Computed values

Calculations on In replacing Al near the interface of an amorphous Al2O3 layer on amorphous InGaZnO4 (d = 5.1 Å from interface 1 into a-Al2O3, local coordination 5 × O) with HSE06 (remark: one site in one model; shallow levels aren't counted) yield a Fermi-level-independent charge state in the band gap of amorphous InGaZnO4 of 0.00 e.
Calculations on a regular Ga atom (as a self-trapping site) near the interface of amorphous SiO2 on amorphous InGaZnO4 (model 2) (d = 6.1 Å from interface 2 into a-InGaZnO4, local coordination 4 × O) with HISS (remark: one site in one model; shallow levels aren't counted) yield a Fermi-level-independent charge state in the band gap of amorphous InGaZnO4 of 0.00 e.
With HISS, we obtain for O-vacancy defect near the interface of an amorphous HfO2 film on amorphous InGaZnO4 (2.8 Å deep in the a-InGaZnO4 layer measured from interface 2, bonded to 1 Ga, 2 In and 1 Zn) (remark: one site in one model; shallow levels aren't counted; the defect moves or rebonds away from this site; a lower structure may be missing) a Fermi-level-independent charge state in the band gap of amorphous InGaZnO4 of 2 e.